{"formula": "B19 VPt", "sg": "Pmma", "xc": "r²SCAN", "DOS within ~0.2 eV of EF [states/eV per atom]": 0.950, "⟨vF⟩ [10⁵ m/s]": 3.365}